With PBEsol, we obtain for Cr3V2 [I4/mmm, no. 139] a volume of 11.8 Å³ per atom.
Calculations on GaAlNAs [Pmc21, no. 26] with HISS yield a volume of 15.7 Å³ per atom.